Simulation summary

PBEsol predicts that the (100) facet of columbite TiO₂ (9.1 Å thick layer) has an average nearest-neighbor distance of 1.837 angstrom, a slab thickness between the outermost nuclei of 8.853 angstrom and a shortest interatomic distance of 1.769 angstrom.
vdW-DF2 predicts that a sheet of 3R-MoS2 in R3m (1 layer) has a formation energy per atom of -0.92 eV/atom.